DFT results

Formula & System & Functional & Remark & Result \\
\hline
reaction AlI3* → AlI2* + I* on Al-terminated θ-CuAl2(001) precovered with 2.2 Me-amd per nm² & 1.83 nm² cell, Me-amd: N,N'-dimethylacetamidinate & r²SCAN+rVV10//rev-vdW-DF2 & the same calculation in rev-vdW-DF2 missed its lab check on clean surfaces' barriers; the layer rearranges into a higher form than its reference, and a lower one may exist; the layer has a lower arrangement that the search missed & transition-state energy relative to the adsorbed reactant 0.37 eV \\
CHCCHCHCHCC(ads) → CCCHCHCHCC(ads) + H(ads) on the Rh(100) surface & - & RPBE//rev-vdW-DF2 & - & transition-state energy relative to the adsorbed reactant 0.98 eV \\
the reaction AlCl3* → AlCl2* + Cl* on Al/Rh-terminated RhAl(110) precovered with 5.9 Cl per nm² & 1.01 nm² cell & RPBE//rev-vdW-DF2 & an adsorbed state may be short-lived; the saddle has no imaginary mode on a rigid slab; the layer rearranges into a higher form than its reference, and a lower one may exist; the reactant is unbound in this method, so this means little & transition-state energy relative to the adsorbed reactant 0.50 eV \\
the reaction CH3NNH* → CH3NN* + H* on Pt(111) & - & r²SCAN+rVV10//rev-vdW-DF2 & the same calculation in rev-vdW-DF2 missed its lab check & transition-state energy relative to the adsorbed reactant 0.65 eV; energy of the activated complex relative to the reactant in the gas phase -1.33 eV \\
elementary step HI* → H* + I* on F/Ir(111) (F precoverage 13.6 nm⁻²) & periodic surface cell of 1.03 square nanometres & rev-vdW-DF2 & this method missed its lab check on clean surfaces' barriers; an adsorbed state may be short-lived & transition-state energy relative to the adsorbed reactant 0.25 eV \\
reaction Al(CH3CH(CH2)CH3)2(acac)* → Al(CH3CH(CH2)CH3)(acac)* + CH3CH(CH2)CH3* on Al-terminated NiAl(100) & acac: acetylacetonate & rev-vdW-DF2 & this method missed its lab check & transition-state energy relative to the adsorbed reactant 0.43 eV; energy of the activated complex relative to the reactant in the gas phase -3.01 eV \\
reaction H2* → 2 H* on Al-terminated γ-TiAl(110) precovered with 11.0 Cl per nm² & periodic surface cell of 1.37 square nanometres & r²SCAN+rVV10//rev-vdW-DF2 & the same calculation in rev-vdW-DF2 missed its lab check on clean surfaces' barriers; the surface itself rearranges; the layer rearranges into a lower form than its reference; the layer has a lower arrangement that the search missed; the barrier may be too high, as the path starts above the reactants' lowest state; counts from the reactant's rearranged layer; the top may be too high, as its layer is in a higher form than the reactant's; may include a further rebuilding of the surface; the layer is metastable; the saddle is mainly another motion than the bond's breaking; the slab's lower magnetic state isn't used & transition-state energy relative to the adsorbed reactant 1.59 eV \\
Ti(C$_6$H$_6$)$_2$(NH$_3$)* dissociation into Ti(C$_6$H$_6$)(NH$_3$)* and C$_6$H$_6$* on the N/Ti-terminated TiN(100) surface & - & r²SCAN+rVV10//rev-vdW-DF2 & the same calculation in rev-vdW-DF2 missed its lab check; the path may rise further; only an estimate, as no saddle converged & transition-state energy relative to the adsorbed reactant 0.77 eV \\
decomposition of SiClI* to SiCl* and I* on the Sc/Si-terminated (010) surface of ScSi indexed with c < a < b & - & rev-vdW-DF2 & this method missed its lab check & transition-state energy relative to the adsorbed reactant 0.23 eV \\
reaction Cu(C2H4)* → Cu* + C2H4* on Al/Cu-terminated η2-CuAl(001) (axes b < c < a) & - & rev-vdW-DF2 & this method missed its lab check & transition-state energy relative to the adsorbed reactant 0.60 eV \\
reaction Ru(C2H5)Cp(CO)2* → Ru(C2H5)(CO)2* + (Cp)* on Ru(10-15) precovered with 4.1 C2H5 per nm² & periodic surface cell of 1.69 square nanometres & RPBE//rev-vdW-DF2 & the barrier may be far too high, as the path may not begin at the reactant's lowest pose; the saddle has no imaginary mode on a rigid slab; DFT didn't follow the whole path; the reactant is unbound in this method, so this means little & transition-state energy relative to the adsorbed reactant 1.46 eV \\
Al(C$_2$H$_5$)$_3$* → Al(C$_2$H$_5$)$_2$* + C$_2$H$_5$* step on Al-terminated Al$_3$Ti(110) already holding 5.0 C$_2$H$_5$* per nm² & periodic surface cell of 1.4 square nanometres & optB88-vdW//rev-vdW-DF2 & the same calculation in rev-vdW-DF2 missed its lab check on clean surfaces' barriers; it may split as it lands; the layer rearranges into a higher form than its reference, and a lower one may exist; further bonds break past the saddle & transition-state energy relative to the adsorbed reactant 1.49 eV \\
reaction Ni(iPr-amd)2* → Ni(CH3CH(CH3)NC(CH2)NCH(CH3)CH3)(iPr-amd)* + H* on Ni/Si-terminated NiSi(111) precovered with 3.9 I per nm² & 1.54 nm² cell, iPr-amd: N,N'-diisopropylacetamidinate & rev-vdW-DF2 & this method missed its lab check on clean surfaces' barriers; the barrier may be too high, as the path starts above the reactants' lowest state & transition-state energy relative to the adsorbed reactant 1.79 eV; energy of the activated complex relative to the reactant in the gas phase 0.36 eV \\
reaction Al(Me-amd)I* → AlI* + Me-amd* on Al-terminated Ni2Al3(10-11) & Me-amd: N,N'-dimethylacetamidinate & optB88-vdW//rev-vdW-DF2 & the same calculation in rev-vdW-DF2 missed its lab check & transition-state energy relative to the adsorbed reactant 0.78 eV \\
splitting of Hf(CH$_3$)* into Hf* and CH$_3$* on Si-terminated HfSi(210), indexed with b < c < a & - & RPBE//rev-vdW-DF2 & - & transition-state energy relative to the adsorbed reactant 1.41 eV \\
HCOOH* → HCOO* + H* on Mo(110) already carrying 2.7 × 10¹⁴ CH$_2$CHCH$_2$/cm² & periodic surface cell of 1.12 square nanometres & optB88-vdW//rev-vdW-DF2 & the same calculation in rev-vdW-DF2 missed its lab check on clean surfaces' barriers; further bonds break past the saddle & transition-state energy relative to the adsorbed reactant 0.45 eV; transition-state energy relative to the separately adsorbed products 1.69 eV; change in transition-state energy from the clean surface, with both energies relative to the gas -0.09 eV \\
the reaction CH3OH* → CH3* + OH* on Si/Ti-terminated C54-TiSi2(131) (axes a < b < c) & - & rev-vdW-DF2 & this method missed its lab check & transition-state energy relative to the adsorbed reactant 1.28 eV; energy of the activated complex relative to the reactant in the gas phase -0.05 eV \\
formation of ring-opened SiN(C(CH$_3$)(NCH$_3$))(CH$_3$)* from cyclo[C(CH$_3$)N(CH$_3$)SiN(CH$_3$)]* on Ni(111) & - & rev-vdW-DF2 & this method missed its lab check & transition-state energy relative to the adsorbed reactant 0.41 eV \\
AlCl* -> Al* + Cl* on Al/Ru-terminated RuAl (110) & - & optB88-vdW//rev-vdW-DF2 & the same calculation in rev-vdW-DF2 missed its lab check & transition-state energy relative to the adsorbed reactant 0.66 eV; energy of the activated complex relative to the reactant in the gas phase -2.29 eV \\
acetylacetonate deligation of adsorbed Al(acac)(CH$_3$)$_2$ to Al(CH$_3$)$_2$* + acac* on the Co(0001) surface & acac: acetylacetonate & rev-vdW-DF2 & this method missed its lab check; a lower path, on which other bonds change too, may exist; only an estimate, as no saddle converged; further bonds break past the saddle & transition-state energy relative to the adsorbed reactant 1.18 eV; energy of the activated complex relative to the reactant in the gas phase -0.10 eV \\
reaction Co(tmeda)Cl2* → CoCl2* + tmeda* on Si-terminated CoSi2(111) precovered with 8.1 Cl per nm² & 1.49 nm² cell, tmeda: tetramethylethylenediamine & rev-vdW-DF2 & this method missed its lab check on clean surfaces' barriers; the surface itself rearranges; only an estimate, as no saddle converged & transition-state energy relative to the adsorbed reactant 2.27 eV; energy of the activated complex relative to the reactant in the gas phase 1.30 eV \\
decomposition of Co(CH$_2$CHCH$_2$)(CO)$_3$* to Co(CH$_2$CHCH$_2$)(CO)$_2$* + CO* on CH$_3$-covered Co/Si-terminated CoSi(100) at 5.1 CH$_3$/nm² & periodic surface cell of 1.56 square nanometres & optB88-vdW//rev-vdW-DF2 & the same calculation in rev-vdW-DF2 missed its lab check on clean surfaces' barriers & transition-state energy relative to the adsorbed reactant 0.38 eV; energy of the activated complex relative to the reactant in the gas phase -1.01 eV \\
reaction MoH2(cyclo[CCHCHCHCH])(Cp)* → MoH2(Cp)* + cyclo[CCHCHCHCH]* on Si-terminated hexagonal MoSi2(10-11) & - & RPBE//rev-vdW-DF2 & - & transition-state energy relative to the adsorbed reactant 0.19 eV \\
Si$_2$Cl$_6$* → 2 SiCl$_3$* reaction on silicon-terminated TaSi$_2$(10$\bar{1}$2) carrying a 6.5 nm⁻² CH$_3$ precoverage & periodic surface cell of 1.53 square nanometres & rev-vdW-DF2 & this method missed its lab check on clean surfaces' barriers; the surface itself rearranges; the barrier may be too low, as DFT didn't follow the whole path & transition-state energy relative to the adsorbed reactant 2.01 eV; energy of the activated complex relative to the reactant in the gas phase 1.53 eV \\